Computed values

[PET-MAD-S 1.6 (machine-learned potential)] HfNb₂N₃ (space group P6̄m2, hexagonal): volume per atom = 10.9 Å3/atom
[hybrid DFT (HSE06)] Si₄Ge₃Sn (space group Cm, monoclinic): volume per atom = 23.5 Å3/atom